Calculated properties

Ba₂AlSb, (010) thin film, about 10 Å thick (on the ordered crystal's own axes), with Bi for the outermost Sb | GGA-PBE | density of states within about 0.2 eV of the Fermi level: 0.907 states/eV per atom